Computed values

With rev-vdW-DF2, we obtain for adsorbed AlH(Me-amd) on the mixed Al/Ir-terminated IrAl(110) surface (Me-amd: N,N'-dimethylacetamidinate) (remark: a bond is so stretched that an adsorbate may be little more than its pieces) a shortest bond from adsorbate Al to surface Ir of 2.42 Å, a shortest bond from adsorbate Al to surface Al of 2.96 Å, a shortest bond from adsorbate H to surface Ir of 1.64 Å, a longest Al-N bond length within the adsorbate of 1.93 Å, a longest C-N bond length within the adsorbate of 1.45 Å and a Al-C bond length within the adsorbate of 2.35 Å.